Within LAK + Boltzmann transport, hexagonal close-packed Ru(10-10) with one Si adsorbate per cell (termination whose next layer down is at a depth of 0.78 Å, surface supercell area 92 Å²) (remark: the same calculation in r2SCAN missed its lab check) is found to have a diffuseness 1 - p of electron scattering (share of drift momentum lost, 0 if specular) of 0.685, an added resistivity times thickness per surface of a thick film (averaged over current directions) of 4.63 μΩ cm nm, an added resistivity times thickness per surface of a thick film (current along [1-210]) of 5.78 μΩ cm nm, an added resistivity times thickness per surface of a thick film (current along [0001]) of 3.47 μΩ cm nm, a diffuse-scattering cross-section per defect of 21.0 Å² and a rise in resistivity times thickness over the clean surface's, scaled to one defect per nm² of 1.42 μΩ cm nm.
Within scalar-relativistic MP2, the hydrogen–indium neutral-atom pair in isolation (lowest electronic state obtained, classical binary collision, repulsive part of the potential only, energy in the centre-of-mass frame) (remark: not checked against measurements) is found to have a momentum-transfer cross section (at 100 eV) of 1.11 Å², a momentum-transfer cross section (at 300 eV) of 0.531 Å², a momentum-transfer cross section (at 1000 eV) of 0.196 Å² and a momentum-transfer cross section (at 3000 eV) of 0.0627 Å².